Formula & Symmetry & System & Theory & Remark & Result \\
\hline
silicon (Si) & - & substitutional zinc impurity paired with an interstitial sodium atom (Zn_{Si}–Na_{i}), charge 0, spin 1/2, about Cs symmetry, nucleus: Si with 3 Si at 2.33 to 2.40 Å, 1 Zn at 2.45 Å and 1 Na at 2.73 Å, 4.02 Å from the atom with the most spin, mean of 2 alike & r²SCAN on HSE06 geometries & probably depends on the cell's size; rough, as it's sensitive to the k-mesh; the isotropic part lacks core polarization & isotropic hyperfine interaction with the ²⁹Si nucleus -7.80 MHz; ²⁹Si anisotropic hyperfine parameter b (with A∥ = a + 2b) -3.66 MHz \\
amorphous In-Zn oxide (In:Zn = 1:1) & - & O atom (of a hydroxyl; neighbours Zn at 2.04 Å (which has 4 O), Zn at 2.11 Å (5 O), Zn at 2.14 Å (4 O); H at 0.974 Å; 0.97 Å from the defect) at interstitial H (charge -1; as a hydroxyl; nearest metals Zn at 2.4 Å, Zn at 2.5 Å, Zn at 2.6 Å, Zn at 2.8 Å and In at 3.3 Å) & HSE06 on r²SCAN geometries & such values missed their lab check; a learned potential made the glass; it may ionize in a larger cell; metals trap two of the electrons, and in HSE06 such forms are almost never as stable as charge +1 & ¹⁷O quadrupole coupling constant (C_Q) -6.17 MHz; asymmetry parameter η of the electric field gradient tensor 0.44 \\
Mo3Si & Pm-3n & Re migration by the vacancy mechanism, on Mo's site, paired with a vacancy of Mo & r2SCAN & not checked against measurements; activation energies built on it missed their lab check & migration barrier in all three dimensions 3.14 eV; peak energy of the highest impurity–vacancy exchange step, measured from the most strongly bound impurity–vacancy pair 3.14 eV \\
vitreous Hf2Si2O5N2 & - & reaction Si-O + H2 → Si-H + H-O of one molecule with one Si-O bond, at one representative 1.66 Å bond, attacked Si coordinated to 2 O and 2 N, leaving O coordinated to 1 Si and 2 Hf at 92° and 97° to that bond & PBE0-D3(BJ) on r²SCAN+rVV10 geometries & a learned potential made the glass & calculated zone-centre energy gap of the cell prior to the molecule's arrival 5.32 eV; calculated cell bandgap at the Γ point with the molecule adjacent, prior to reaction 5.35 eV; calculated cell bandgap at the Γ point after the reaction 5.31 eV \\
clean (100)-oriented TiN surface & - & Cl atom (in CH3Cl2Si; bonded to Si, and to Ti of the surface; one of 2 alike) of reacted SiMeCl3 (split into CH3Cl2Si (on Ti) and Cl (on Ti)), surface coverage 0.86 nm⁻² & RPBE ΔSCF on r²SCAN+rVV10 geometries & its lab check passed, but had no case like this; other products may be lower & BE(Cl 2p3/2) relative to the Fermi edge with single-line experimental calibration 199.73 eV \\
boron nitride (BN) & F-43m, No. 216 & oxygen substitutional on nitrogen paired with an interstitial hydrogen atom (O_{N}–H_{i}), charge +1, spin 1/2, about C3v symmetry, nucleus: O with 1 H at 1.14 Å and 3 B at 1.58 Å, part of the defect, 1.14 Å from the atom with the most spin & PBEsol on HSE06 geometries & this charge is never the stable one & ¹⁷O hyperfine coupling (Axx + Ayy + Azz)/3 -163 MHz; A_dip(¹⁷O) (A∥ = A_iso + 2A_dip) -38.4 MHz; ¹⁷O CQ 2.33 MHz; net spin within the atom's Voronoi cell 0.208 electrons \\
amorphous InGaZnO4 of low density (5.53 g/cm³) & - & O atom (bonded to 2 In and 1 Ga; 3.54 Å from the defect) at interstitial H (charge +1; as a hydroxyl; nearest metals In at 2.7 Å, In at 2.8 Å, In at 3.0 Å, Ga at 3.2 Å and Ga at 3.3 Å) & r2SCAN & not checked against measurements; a learned potential made the glass; includes a lasting rearrangement of the glass; without the cell's charged background, about 0.2 eV higher per unit of positive charge; with the core hole its sign may differ & initial-state ΔBE(O 1s) vs. the O mean in the defect-free film -0.10 eV; initial-state O 1s core-level binding energy shift relative to the same atom in the defect-free structure -0.41 eV \\
reaction Cu(vtms)* → Cu* + vtms* on Al/Cu-terminated θ-CuAl2(101) & - & vtms: vinyltrimethylsilane, SiC5H12 & r²SCAN+rVV10//rev-vdW-DF2 & this method puts whole depositions too far uphill & reaction energy for separately adsorbed reactants and products 0.06 eV \\
shorted FeCAP made of (001)-oriented Pca21 Hf0.5Zr0.5O2 and Mo(110) electrodes & - & 8 cation planes thick, ordered alloy, bcc Mo strained to fit the film, abrupt single-domain model, polarization counted from cubic fluorite, with Ti in place of all the outermost cations at its top interface, at the top electrode & PBEsol on r²SCAN+rVV10 geometries & the same calculation in r2SCAN+rVV10 missed its lab check; includes any change in the interface's bonding & n-type Schottky barrier for P away from the electrode relative to P toward it -0.89 eV \\
bare monoclinic-phase ZrO2 (-111) substrate & - & C atom (bonded to 3 H and C; one of 4 alike) of intact adsorbed Zr(NEtMe)4, surface coverage 0.75 nm⁻² & PBEsol ΔSCF on r²SCAN+rVV10 geometries & not checked against measurements & ΔBE(C 1s) relative to the C bonded to 3 H and C in gaseous tetrakis(ethylmethylamino)zirconium -0.34 eV \\
reaction MoCp2Cl2* + Si* → MoCp2Cl* + SiCl* on Mo(110) precovered with 11.4 Si per nm² & - & cell cross-section 1.75 nm^2 & rev-vdW-DF2 & this method missed its lab check on clean surfaces' barriers; the clean surface was searched harder than the layer; it binds differently on the clean surface; the clean surface's cell may differ in width & ΔETS relative to the clean surface (gas-phase reference for both) 1.88 eV \\
monolayer of MoS2, then modified (S replaced by F: 2.9 per nm²) & - & recoil ejection of MoF from the surface, kick along the outward normal to the group MoF as a whole with ligands that it shared with its neighbours, which has 5 Mo-S and 1 F-Mo bonds to the surface and whose Mo lies 1.53 Å below the highest atom, 1.40 nm² cell at 0 K, one trajectory after a recoil of 14.24 eV & r²SCAN molecular dynamics & - & change in potential energy ΔU at t = 10.66 fs 2.71 eV; change in potential energy ΔU at t = 24.28 fs 5.22 eV; change in potential energy ΔU at t = 40.89 fs 6.68 eV; change in potential energy ΔU at t = 59.12 fs 8.19 eV; change in potential energy ΔU at t = 78.47 fs 7.86 eV; change in potential energy ΔU at t = 94.81 fs 7.70 eV \\
GaAs (F-43m) with Sn on 6.25% of the As sites (1.4×10²¹ cm⁻³) & - & periodic array of neutral dopants, at the undoped r2SCAN lattice, no spin-orbit coupling & HSE06 on r²SCAN geometries & not checked against measurements & Fermi level position below the VBM in a rigid-band model of the undoped host with the same number of holes 0.354 eV; DOS at the Fermi level in the rigid-band approximation (undoped host, same hole density) 6.2e+21 per eV per cm³ \\
GaSb & F-43m & recoiling Sb atom, bonded to 4 Ga, 144-atom cell at 0 K, kicked along [1 0.08 0.09], 55° from pointing at a bonded neighbour, on a line that passes 1.6 Å from the Ga atom 4.8 Å ahead & r²SCAN molecular dynamics & - & maximum kinetic energy of any atom other than the PKA at a recoil energy of 6.91 eV 0.8 eV; maximum kinetic energy of any atom other than the PKA at a recoil energy of 8.29 eV 1.3 eV; maximum kinetic energy of any atom other than the PKA at a recoil energy of 9.95 eV 0.7 eV; maximum kinetic energy of any atom other than the PKA at a recoil energy of 11.9 eV 0.7 eV; maximum kinetic energy of any atom other than the PKA at a recoil energy of 13.1 eV 0.9 eV; maximum kinetic energy of any atom other than the PKA at a recoil energy of 14.3 eV 1.0 eV \\
the reaction SiH2I2* → SiHI2* + H* on Si-terminated tetragonal MoSi2(112) precovered with 6.5 Br per nm² & - & 1.24 nm² cell & rev-vdW-DF2 & the layer has a lower arrangement that the search missed; the surface itself rearranges; the layer rearranges into a higher form than its reference, and a lower one may exist & Si–H distance in the transition state, breaking bond 2.03 Å; TS imaginary mode frequency with a frozen slab (absolute value) 535 cm⁻¹; q_ads(TS), net Bader charge -0.31 e; ZPE correction to the forward barrier -0.10 eV \\
a-HfO2/a-SiO2 stack & - & Si atom (bonded to 1 H at 1.45 Å and 3 O at 1.63 to 1.64 Å; bonded to the added H; 0.2 Å into the amorphous SiO2 from the interface) at interstitial H (charge -1; 0.4 Å into the amorphous SiO2 from the interface) in a stack & r²SCAN ΔSCF on HSE06 geometries & atoms' shifts narrowly missed their lab check; one small model of the interface; includes a wider rearrangement of the stack; the frozen core made Si's shifts 12% too large in test molecules & Si 2p BE shift vs. the same atom without the defect -0.92 eV \\
amorphous In-Ga-Zn-O (In:Ga:Zn = 5:1:3) & - & O atom (bonded to 2 In and 2 Zn; 2.43 Å from the defect) at interstitial H (charge +1; as a hydroxyl; nearest metals Zn at 2.4 Å, Ga at 2.4 Å, In at 2.4 Å, In at 2.5 Å and Zn at 2.6 Å) & r2SCAN & not checked against measurements; a learned potential made the glass; without the cell's charged background, about 0.2 eV higher per unit of positive charge; with the core hole its sign may differ & initial-state ΔBE(O 1s) vs. the O mean in the defect-free film 0.00 eV; initial-state O 1s core-level binding energy shift relative to the same atom in the defect-free structure 0.12 eV \\
tungsten disilicide (WSi2) & I4/mmm, No. 139 & one excess Ge atom, having replaced one Si by kick-out, that Si pushed off its site & r2SCAN & - & atomic magnetic moment of germanium 0 Bohr magnetons; defect relaxation volume 21.4 Å^3; nearest Ge–W separation 2.63 Å; nearest Ge–Si separation 2.63 Å \\
Ge solute at the Σ3 (111)[1-10] STGB in fcc Rh & - & one impurity atom per 0.75 nm² & PBEsol & only its sign in r2SCAN was checked against measurements & Rice-Wang embrittlement energy per solute atom, signed negative for embrittlers and positive for cohesion enhancers, solute at its lowest-energy site on either fracture surface -0.90 eV \\
aluminum nitride (AlN) & - & tungsten substitutional on aluminum (W_{Al}), charge -1, spin 2, about Cs symmetry, nucleus: N with 3 Al at 1.83 to 1.86 Å and 1 W at 2.16 Å, 2.16 Å from the atom with the most spin, mean of 2 alike & HSE06 & sensitive to the k-mesh & a_iso(¹⁴N) 2.99 MHz; ¹⁴N anisotropic hyperfine constant b (A∥ = a + 2b) -0.44 MHz; net spin within the atom's Voronoi cell 0.155 electrons; local s-channel spin population (PAW-sphere projection) 0.004 electrons; atomic p spin population ρp (PAW sphere) 0.051 electrons \\
amorphous form of GaF3 & - & reaction Ga(Me2amd)2* + F* + H(Me2amd)(g) → Ga(Me2amd)3* + HF(g) (Me2amd = N,N'-dimethylacetamidinate) at a top Ga atom (originally bonded to 5 F), 1.39 nm^2 surface supercell & HSE06-D3(BJ)//r²SCAN+rVV10 & not checked against measurements; a state may be metastable; crowded by its periodic images; one site of one small amorphous model & reaction energy for uptake of the ligand 0.26 eV \\
amorphous In-Ga oxide (In:Ga = 1:5) & - & O atom (neighbours Ga at 1.88 Å (which has 5 O), Ga at 1.88 Å (5 O), Ga at 1.97 Å (5 O)), defect-free, quenched sample 4, 1 eV broadening, energy scale calibrated to ZnO's measured peak & LAK with a full core hole on r²SCAN geometries & not checked against measurements; a learned potential made the glass & O K-edge absorption cross section at the 1st of 2 peaks 1.34 Mb; σ_abs at O K-edge peak 2 of 2 0.81 Mb \\
2H-WSe2:Si (P63/mmc, [Si] = 6.7×10²⁰ cm⁻³, 2.08% of Se sites) & - & bulk layered structure, periodically repeated neutral impurities, r2SCAN+rVV10 lattice of the pure host, spin-orbit coupling not included & LAK on r²SCAN+rVV10 geometries & not checked against measurements & energy shift on doping of the lowest component of the split conduction band minimum -0.060 eV; lowest-sublevel spectral weight of the split conduction band minimum (CBM) 30 %; energy of the second-lowest split conduction-band-edge level in the doped crystal relative to the undoped edge 0.039 eV; spectral weight of the second-lowest level of the split conduction band edge 60 % \\
polar orthorhombic (Pca21) Hf0.5Zr0.5O2 with La on 6.25% of the cation sites and Ta on 6.25% of the cation sites & - & (001) film, -2% biaxial strain, Hf14Zr14La2Ta2O64 SQS cell, homogeneous polarization switching via Pbcm with O crossing the cation planes & r²SCAN+rVV10 & this method missed its lab check; real films switch at far lower fields & intrinsic switching field from the maximum slope of the energy path, forward 15.8 MV/cm; Ec (intrinsic, max. path slope, backward) 14.5 MV/cm \\
cobalt disilicide (CoSi2) & Fm-3m, No. 225 & CaF2-type, under pure shear stress on (110) along [1-10] & r2SCAN & - & lowest phonon frequency at 14% shear strain (small-supercell wavevectors, translational modes excluded, negative if imaginary) 2.13 THz; lowest phonon frequency at 17.5% shear strain (small-supercell wavevectors, translational modes excluded, negative if imaginary) 1.24 THz \\
first intermediate on the reaction path for Si–O cleavage by H2F3⁻(aq) in SiO2 modeled as the Si(OSiH3)(OH)2-OH cluster & - & 3 further explicit waters, etchant at 1 mol/L, associative path; at this point: adduct & B3LYP-D4/C-PCM & - & distance between the central Si and the leaving O 1.647 Å; new-bond length d(Si–F) 1.708 Å; bond angle between the newly attached and departing groups 91 ° \\
gas-phase ion-pair formation e⁻ + TeH(NHtBu) → Te(NHtBu)⁺ + H⁻ + e⁻ & - & - & CCSD(T)//ωB97X-D3(BJ) & not checked against measurements; a ground state's spin is unsure & thermochemical onset at 0 K 9.25 eV \\
monoclinic hafnium oxide & - & lutetium substitutional on hafnium paired with a niobium substitutional on hafnium (Lu_{Hf}–Nb_{Hf}), charge +1, spin 1/2, about C1 symmetry, nucleus: Hf with 7 O at 2.03 to 2.29 Å, 2.14 Å from the atom with the most spin & r²SCAN on HSE06 geometries & - & net spin within the atom's Voronoi cell -0.014 electrons \\
interstitial H near the interface of amorphous HfO2 on monolayer WS2 & - & 5.6 Å into the amorphous HfO2 from interface 2, bonded to 1 O at charge +1, bonded to 3 Hf at charge -1 & HSE06+D3(BJ) & one site in one model; one charge is only metastable; the H stays a proton, with its electrons on the stack's own atoms; its depth differs with its charge; this method missed its lab check; includes rebonding & Franck–Condon level for the 0 → +1 charge change, measured up from the VBM of monolayer WS2 1.74 eV; reorganization energy in the final charge state, q = 0 → +1 2.79 eV; total mass-weighted displacement, +1/0 9.5 amu^½ Å \\
Ru & P63/mmc & N-O pair (interstitial N and interstitial O), 96-site supercell, 3.16 Å apart, sharing 1 host neighbour, N beside 6 Ru, O beside 4 Ru & PBEsol on rescaled r²SCAN geometries & not checked against measurements & Eb (positive if bound) -0.163 eV \\
an O vacancy holding two H in amorphous In-Ga oxide (In:Ga = 1:2) & - & - & DD-PBE0 & a learned potential made the glass; not checked against measurements; only 4 of 8 sites gave a value; a larger cell would probably lower r2SCAN's barrier at some sites & site-to-site standard deviation of the lowest single-hop barrier from two metal-bound H atoms to one metal-bound H and a hydroxyl group in charge state 0 0.24 eV; standard deviation among sites of the lowest energy barrier for two metal-bonded hydrogen atoms to combine into H2 in a single hop (charge 0) 0.52 eV \\
an As vacancy near the interface of HfO2 on GaAs(110) & - & 7.1 Å into the GaAs from interface 1, the upper (110) face of GaAs against HfO2, at a site bonded to 4 Ga & r2SCAN & one site in one model; the defect moves or rebonds away from this site; the same calculation in HSE06 missed its lab check & thermodynamic charge transition level ε(-1/-3) referenced to the GaAs valence band maximum 0.70 eV \\